First-principles data

* monoclinic Ac₄N₂S₃ [C2/m]: r2SCAN meta-GGA density 6.74 g/cm³, E_hull (compound itself excluded from the hull) 14 meV/atom, atomisation energy per atom 5.71 eV per atom
* delafossite CrAgO₂: r2SCAN+U density 6.62 g/cm³, E_hull (compound itself excluded from the hull) -78 meV/atom [expt.: density 6850 kg/m³, or 6.85 g/cm³]
* rhombohedral Pt₃MnO₇ [R3̄]: r2SCAN+U+rVV10 density 9.09 g/cm³, E_hull (compound itself excluded from the hull) 172 meV/atom
* triclinic VNb₂Be₆N₉ [P1]: r2SCAN meta-GGA density 4.12 g/cm³, atomisation energy per atom 5.72 eV per atom
* tetragonal ReTa₂Zr₃Si₃ [P4/nmm]: DFT (PBE) density 9.38 g/cm³, E_hull (compound itself excluded from the hull) 85 meV/atom, atomisation energy per atom 6.93 eV per atom, D(EF) 0.56 per eV per atom
* monoclinic PdK₂Br₅ [C2/m]: r2SCAN+rVV10 density 3.85 g/cm³, E_hull (compound itself excluded from the hull) 24 meV/atom, atomisation energy per atom 2.89 eV per atom
* orthorhombic Ca₅SiAs₂ [Cmcm]: r2SCAN meta-GGA density 2.91 g/cm³, E_hull (compound itself excluded from the hull) 10 meV/atom, atomisation energy per atom 3.66 eV per atom, D(EF) 0.04 per eV per atom
* monoclinic Pb₃O₃H₂I₂ [C2/m]: r2SCAN meta-GGA density 6.32 g/cm³, E_hull (compound itself excluded from the hull) 15 meV/atom, atomisation energy per atom 3.50 eV per atom
* Rb2MnAuF8 [C2/m]: r2SCAN+U+rVV10 density 4.86 g/cm³, E_hull (compound itself excluded from the hull) 40 meV/atom
* tetragonal Ir₂BaP₂ [I4/mmm]: r2SCAN meta-GGA density 9.70 g/cm³, E_hull (compound itself excluded from the hull) 28 meV/atom, atomisation energy per atom 5.59 eV per atom, D(EF) 0.49 per eV per atom
* cubic ZnCo₂Sc [Fm3̄m]: r2SCAN meta-GGA density 7.05 g/cm³, atomisation energy per atom 3.82 eV per atom, D(EF) 0.608 per eV per atom
* B2 InY: r2SCAN meta-GGA density 6.39 g/cm³, E_hull (compound itself excluded from the hull) 17 meV/atom, atomisation energy per atom 3.86 eV per atom, D(EF) 0.46 per eV per atom
* triclinic Zr₅Sc₂O₁₃ [P1]: DFT (PBE) density 5.38 g/cm³, E_hull (compound itself excluded from the hull) 44 meV/atom, atomisation energy per atom 7.40 eV per atom [expt.: Zr5Sc2O13 (R-3): density 5420 kg/m³]
* rhombohedral FeBaO₃ [R3̄m]: r2SCAN+U density 5.98 g/cm³, E_hull (compound itself excluded from the hull) 11 meV/atom [expt.: FeBaO3 (perovskite type): density 6.303 g/cm³ (X-ray cell volume)]
* ZrSnF6 [Fm-3m]: r2SCAN meta-GGA density 3.13 g/cm³, E_hull (compound itself excluded from the hull) 82 meV/atom, atomisation energy per atom 5.13 eV per atom [expt.: ZrSnF6 (phase not stated): density 4.21 g/cm³ (298 K)]
* monoclinic LiSiBO₄ [Pc]: r2SCAN meta-GGA density 2.77 g/cm³, atomisation energy per atom 6.17 eV per atom
* rhombohedral MnSiF₆ [R3̄]: r2SCAN meta-GGA density 3.43 g/cm³, E_hull (compound itself excluded from the hull) -51 meV/atom, atomisation energy per atom 4.89 eV per atom
* NiTi2O5 [Cmc21]: r2SCAN+U density 4.29 g/cm³, E_hull (compound itself excluded from the hull) 44 meV/atom
* cubic MgBa₃S₄ [I4̄3m]: r2SCAN meta-GGA density 4.30 g/cm³, E_hull (compound itself excluded from the hull) 163 meV/atom, atomisation energy per atom 4.53 eV per atom
* Li2MgCl4 [Fd-3m]: DFT (PBE) density 2.03 g/cm³, E_hull (compound itself excluded from the hull) 44 meV/atom, atomisation energy per atom 3.34 eV per atom
* trigonal TiZrCl₂ [P3m1]: rev-vdW-DF2 density 4.29 g/cm³, E_hull (compound itself excluded from the hull) 116 meV/atom, D(EF) 0.79 per eV per atom
* Li2NiTiO4 [I-4m2]: r2SCAN meta-GGA density 4.44 g/cm³, E_hull (compound itself excluded from the hull) 35 meV/atom, atomisation energy per atom 5.39 eV per atom
* trigonal RhK₂N₂ [P3̄m1]: r2SCAN meta-GGA density 3.07 g/cm³, E_hull (compound itself excluded from the hull) -36 meV/atom, atomisation energy per atom 3.50 eV per atom, D(EF) 0.20 per eV per atom
* rhombohedral InNaO₂ [R3̄m]: r2SCAN meta-GGA density 5.70 g/cm³, E_hull (compound itself excluded from the hull) -171 meV/atom, atomisation energy per atom 4.17 eV per atom